First-principles data

We ran TASK on a La-for-Ba substitution (La(Ba)) (16-fold site) in Ba5Al6 (P-6m2, no. 187) (1 in 15) and found that its density of states N(E) averaged over approximately EF ± 0.4 eV is 0.566 states/eV per atom.
We ran hybrid DFT (HSE06) on F substituting for O (site 3 of 4) in Y5Ge2O12 (C2/m) (1 in 24) and found that its density of states N(E) averaged over approximately EF ± 0.4 eV is 0.482 states/eV per atom.